Computed values

| formula | method | valence band offset of Hg₀.₄₃₇₅Zn₀.₅₆₂₅Se₀.₈₇₅Te₀.₁₂₅ with respect to InP [eV] | computed energy gap of Hg₀.₄₃₇₅Zn₀.₅₆₂₅Se₀.₈₇₅Te₀.₁₂₅ [eV] | computed energy gap of InP [eV] |
|---|---|---|---|---|
| junction between Hg₀.₄₃₇₅Zn₀.₅₆₂₅Se₀.₈₇₅Te₀.₁₂₅ and InP on InP(110) | HSE06 + spin-orbit coupling | 0.0835 | 0.852 | 1.38 |